First-principles data

Calculations on monoclinic Ag₃As₁₁ (Cm) (biaxial ε_∥ = +2%, (001) plane) with hybrid DFT (HSE06) yield a theoretical band gap E_g of 0.89 eV.

With hybrid DFT (HSE06), we obtain for monoclinic NiPdAg₂O₄ (P2/m) a theoretical band gap E_g of 1.06 eV.